crystal & space group & theory & net magnetic moment [μB per atom] \\
\hline
WO₃ & P4̄2₁m & r2SCAN+U & 0.00 \\